Computed values

| crystal | symmetry | system | theory | remark | result |
|---|---|---|---|---|---|
| a single Cu adatom on Ru(0001) with Ta in a quarter of its top layer | - | - | r²SCAN+rVV10 | not checked against measurements; the added element's arrangement is assumed | hopping diffusion barrier in the easiest direction 0.344 eV |
| zinc-blende carborundum | - | Ta_{i} defect | DD-RSH-CAM | - | distance from the Ta atom to its nearest neighbour, C (charge +5) 1.96 Å; distance from the Ta atom to its nearest neighbour, C (charge +4) 1.96 Å; distance from the Ta atom to its nearest neighbour, C (charge +3) 1.87 Å; distance from the Ta atom to its nearest neighbour, C (charge +2) 1.92 Å; distance from the Ta atom to its nearest neighbour, C (charge +1) 1.93 Å; distance from the Ta atom to its nearest neighbour, C (charge 0) 1.90 Å |
| Ag (elemental silver) | Fm-3m, No. 225 | freestanding 3.08 nm thick membrane with (111) surface orientation, made, number of atomic layers N = 13 | PBEsol on rescaled r²SCAN geometries | - | density of states at the Fermi level 0.276 states/(eV atom) |
| SiClF2* → SiF2* + Cl* on the Si-terminated (10-11) surface of hexagonal MoSi2 | - | - | RPBE//rev-vdW-DF2 | not checked against measurements | reaction energy (each species adsorbed separately) -0.43 eV |
| amorphous Ta2O5 surface with an OH density of 4.7 nm⁻² | - | bis(ethylcyclopentadienyl)ruthenium adsorbed on a full inhibitor layer of butylphosphonic acid (bound by BuPO3H2 + OH* → PC4H10O3* + H2O; 4.7 per nm²), less one molecule per cell,, 1.27 nm² periodic slab model | HSE06-D3(BJ)//r²SCAN+rVV10 | not checked against measurements; one patch of a glass that a learned potential made; the reference layer relaxed to a lower form; the slab has a lower form | molecular adsorption energy (negative if bound) -0.78 eV |
| Ir_Pd in free-standing monolayer penta-PdSe2 | - | - | r²SCAN+rVV10 | not checked against measurements | formation energy when neutral (from fcc Ir and fcc Pd) 1.44 eV |
| Co(CO)3(NO) adsorbed on bare CoSi2(111), ending in a Si-Co-Si trilayer | - | coverage 0.91 per nm², reacted: split into CoC2NO3 (on Co and Si) and CO (on Co), 1 Co-C bond opened | vdW-DF2 | not checked against measurements; other products may be lower | reactive adsorption energy from the gas (negative if exothermic) -1.07 eV |
| BN (boron nitride) | F-43m, No. 216 | H_{i} defect, charge 0, spin 1/2, about C3v symmetry, nucleus: N with 4 B at 1.51 to 1.57 Å, 1.51 Å from the atom with the most spin, mean of 3 alike | r²SCAN on HSE06 geometries | - | quadrupole coupling eQVzz/h of ¹⁴N 0.78 MHz; net spin on the atom (in its Voronoi cell) 0.011 electrons |
| amorphous In-Ga-Zn-O (In:Ga:Zn = 5:1:3) | - | In atom (neighbours O at 2.13, 2.23, 2.24, 2.25, 2.26 and 2.29 Å; nearest metal Ga at 3.34 Å; 2.57 Å from the defect) at interstitial H (charge +1; as a hydroxyl; nearest metals In at 2.6 Å, Zn at 2.6 Å, In at 2.6 Å, In at 2.6 Å and In at 2.7 Å) | HSE06 ΔSCF on r²SCAN geometries | not checked against measurements; a learned potential made the glass; without the cell's charged background, about 0.2 eV higher per unit of positive charge | core-level In 3d binding-energy shift (relative to its element's mean in the defect-free film) 0.28 eV |
| amorphous InGaZnO4 (cooled at 270 K/ps) | - | Ga atom (with a share of the trapped electrons; neighbours O at 1.85, 1.98, 2.02 and 2.20 Å; nearest metal In at 2.74 Å; 1.72 Å from the defect) at an O vacancy (charge 0; the missing O was bonded to 1 In, 2 Ga and 1 Zn; nearest metals In at 1.2 Å, Ga at 1.7 Å, Ga at 2.3 Å, Zn at 2.6 Å and In at 3.6 Å) | HSE06 ΔSCF on r²SCAN geometries | not checked against measurements; a learned potential made the glass | core-level Ga 2p binding-energy shift (relative to its element's mean in the defect-free film) -0.37 eV |
| gas-phase reaction Ti(NiPr2)(OMe)3 → Ti(NHiPr)(OMe)3 + propene | - | - | PBE0-D3(BJ) | not checked against measurements | reaction enthalpy at 298 K 81.4 kJ/mol; reaction entropy at 298 K and 1 bar 186 J/(mol K) |
| non-crystalline Ga2O3 | - | Ga atom (neighbours O at 1.84, 1.85, 1.85 and 1.90 Å; nearest metal Ga at 2.82 Å; 2.01 Å from the defect) at an O vacancy (charge +2; the missing O was bonded to 3 Ga; nearest metals Ga at 2.0 Å, Ga at 2.1 Å, Ga at 2.7 Å, Ga at 3.0 Å and Ga at 3.0 Å) | LAK on r²SCAN geometries | such values missed their lab check; a learned potential made the glass | quadrupole coupling C_Q of ⁷¹Ga 31.3 MHz; field-gradient asymmetry η 0.61 |